Simulation summary

PBEsol+DMFT run on MnV2S6 (C2/m) finished: calculated band gap = 0.00 eV
HSE run on Sc2Fe3Si (P63/mmc) finished: calculated band gap = 0.00 eV